La$_{2}$Ag$_{2}$ZnHgGa$_{4}$ (C222) by DFT-r2SCAN -> E$_{form}$ -0.51 eV per atom
In2Al2P3As (Amm2) by DFT-PBEsol -> E$_{form}$ -0.36 eV per atom
BaMgPt$_{2}$O$_{6}$ (Amm2) by MACE-MPA-0 (machine-learned potential) -> E$_{form}$ -1.43 eV per atom
Si7Ge (P-43m) by DFT-PBEsol -> E$_{form}$ 0.00 eV per atom
Ba$_{2}$CrSbO$_{6}$ (Fm$\bar{3}$m) by DFT-HSE06 -> E$_{form}$ -2.35 eV per atom
MgZnO$_{2}$ (P$\bar{4}$m2) by DFT-PBEsol -> E$_{form}$ -2.09 eV per atom
Zn$_{2}$AuCu (P4/mmm) by DFT-r2SCAN -> E$_{form}$ -0.16 eV per atom
CdZn$_{3}$STe$_{3}$ (R3m) by DFT-r2SCAN -> E$_{form}$ -0.61 eV per atom
SrMgCu$_{2}$ (R$\bar{3}$m) by r²SCAN+SOC -> E$_{form}$ -0.05 eV per atom
Hf$_{4}$CuGa (I422) by r²SCAN-L -> E$_{form}$ -0.24 eV per atom
MoVN (P3m1) by DFT (LDA) -> E$_{form}$ -0.95 eV per atom
Sc2GaAlN4 (P4/mmm) by WC -> E$_{form}$ -1.55 eV per atom
Cu$_{2}$CdGeS$_{2}$Se$_{2}$ (Fmm2) by rev-vdW-DF2 -> E$_{form}$ -0.40 eV per atom
LiNbOsSn (F$\bar{4}$3m) by DFT-HSE06 -> E$_{form}$ -0.43 eV per atom
Zr2PdZn3In2 (P-4m2) by DFT-r2SCAN -> E$_{form}$ -0.29 eV per atom
Cs$_{2}$NaAsBrCl$_{5}$ (I4mm) by DFT-r2SCAN -> E$_{form}$ -1.67 eV per atom
Sc$_{3}$Ni$_{2}$Hg (P4/mmm) by DFT-HSE06 -> E$_{form}$ -0.51 eV per atom
Li$_{4}$TeS$_{3}$ (P1) by r²SCAN+D3(BJ)-ATM (remark: doubtful: it includes the strain energy of another functional's geometry) -> E$_{form}$ -1.04 eV per atom
Sr$_{2}$ZnCd$_{3}$Ga$_{2}$Si$_{2}$ (C2) by DFT (LDA) (remark: doubtful: it includes the strain energy of another functional's geometry) -> E$_{form}$ -0.35 eV per atom
W$_{2}$Mo$_{2}$Al$_{3}$Pt (Cmm2) by DFT-r2SCAN -> E$_{form}$ -0.17 eV per atom
BiSbOSe$_{2}$ (Cmc2$_{1}$) by SevenNet-l3i5 (machine-learned potential) -> E$_{form}$ -0.56 eV per atom
HfS (P6$_{3}$mc) by DFT-PBEsol -> E$_{form}$ -1.09 eV per atom
MgHg$_{3}$ZnTe$_{5}$ (R3m) by DFT-r2SCAN -> E$_{form}$ -0.43 eV per atom
CrAuSe$_{4}$ (P2/m) by DFT (LDA) (remark: doubtful: it includes the strain energy of another functional's geometry) -> E$_{form}$ -0.17 eV per atom
tetragonal beryllium silver tin telluride (BeAg2SnTe4) (I-42m) by r²SCAN+D3(BJ)-ATM -> E$_{form}$ -0.18 eV per atom
IrCuZnAl (I$\bar{4}$m2) by DFT-PBEsol -> E$_{form}$ -0.39 eV per atom
BaPt$_{2}$In$_{2}$ (I4/mmm) by DFT-HSE06 -> E$_{form}$ -0.78 eV per atom
Zr4C3O (Pm-3m) by MACE-MPA-0 (machine-learned potential) -> E$_{form}$ -1.34 eV per atom
PtTlF6 (C2/m) by rVV10 (remark: doubtful: it relaxed to a cell whose proportions differ from the given one's by over 8%) -> E$_{form}$ -1.63 eV per atom
Hf$_{5}$FeS$_{6}$ (P$\bar{3}$1m) by DFT-r2SCAN (remark: not the ground state) -> E$_{form}$ -1.35 eV per atom
Li$_{2}$MgCdN$_{2}$ (R3m) by DFT-PBEsol -> E$_{form}$ -0.37 eV per atom
AgAlS$_{2}$ (P$\bar{4}$m2) by r²SCAN+SOC -> E$_{form}$ -0.90 eV per atom